First-principles data

We ran r2SCAN+U on monoclinic O6SbScV (space group No. 15) and found that its magnetic moment on the vanadium atom is 0.80 μB.
When rhombohedral K3LiPa3Se8 (space group No. 166) is calculated with r2SCAN+rVV10, the magnetic moment on the protactinium atom is 0.95 μB.
When triclinic C2O6PdYb (space group No. 2) is calculated with r2SCAN, the magnetic moment on the ytterbium atom is 0.62 μB and the magnetic moment on the palladium atom is -0.48 μB.
When tetragonal BaEuF2I2 (space group No. 99) is calculated with r2SCAN+rVV10, the magnetic moment on the europium atom is 6.80 μB.
We ran r2SCAN+U on hexagonal Cr3FO12Sr5 (space group No. 173) and found that its magnetic moment on the chromium atom is 0.77 μB.
We ran r2SCAN on cubic InPtRhZn (space group No. 216) and found that its magnetic moment on the rhodium atom is 0.12 μB and its magnetic moment on the platinum atom is 0.04 μB.
We ran r2SCAN on tetragonal CoNiZn2 (space group No. 123) and found that its magnetic moment on the cobalt atom is 1.64 μB and its magnetic moment on the nickel atom is -0.05 μB.
We ran r2SCAN+rVV10 on monoclinic Cs2NiSe4Ta (space group No. 15) and found that its magnetic moment on the nickel atom is 0.86 μB and its magnetic moment on the tantalum atom is -0.05 μB.
When triclinic AgBi6O20P4 (space group No. 2) is calculated with r2SCAN, the magnetic moment on the silver atom is 0.47 μB.
When rhombohedral LaNi9Sc2 (space group No. 166) is calculated with r2SCAN, the magnetic moment on the lanthanum atom is -0.04 μB and the magnetic moment on the scandium atom is -0.08 μB.
When Na2CeNpBr8 (space group P-1) is calculated with r2SCAN+U, the magnetic moment on the cerium atom is 1.01 μB and the magnetic moment on the neptunium atom is 3.74 μB.
When rhombohedral Ga2InSr4 (space group No. 166) is calculated with r2SCAN, the magnetic moment on the indium atom is -0.17 μB and the magnetic moment on the gallium atom is 0.33 μB.
We ran r2SCAN on LiGdSi2 (space group Pnma) and found that its magnetic moment on the gadolinium atom is 7.12 μB.
We ran r2SCAN on EuPdCuP2 (space group I-4m2) and found that its magnetic moment on the europium atom is 6.72 μB and its magnetic moment on the palladium atom is -0.04 μB.
We ran r2SCAN+U on trigonal As2CsNpO8 (space group No. 147) and found that its magnetic moment on the neptunium atom is 1.86 μB.
When La8CoIr3 (space group R-3m) is calculated with r2SCAN+rVV10, the magnetic moment on the cobalt atom is -0.08 μB.
When Cs3RbMn2Cl9 (space group P-3m1) is calculated with r2SCAN+U+rVV10, the magnetic moment on the manganese atom is 4.18 μB.
We ran r2SCAN+U+rVV10 on trigonal I7OV3 (space group No. 156) and found that its magnetic moment on the vanadium atom is 1.64 μB and its magnetic moment on the oxygen atom is -0.09 μB.
We ran r2SCAN on rhombohedral Cs3La3O8Pu (space group No. 166) and found that its magnetic moment on the plutonium atom is 3.58 μB.
We ran r2SCAN on rhombohedral Al3B4O12Pb (space group No. 155) and found that its magnetic moment on the lead atom is 0.13 μB.
We ran r2SCAN on monoclinic GaIn2Sr8 (space group No. 12) and found that its magnetic moment on the indium atom is -0.05 μB and its magnetic moment on the gallium atom is -0.20 μB.
When La3Fe2Ge2N3 (space group I4/mmm) is calculated with r2SCAN, the magnetic moment on the iron atom is 2.48 μB and the magnetic moment on the germanium atom is -0.04 μB.
We ran r2SCAN on tetragonal Fe2GeTi (space group No. 123) and found that its magnetic moment on the iron atom is 2.65 μB and its magnetic moment on the titanium atom is -0.62 μB.
When monoclinic CuRhSr (space group No. 12) is calculated with r2SCAN, the magnetic moment on the rhodium atom is 0.08 μB.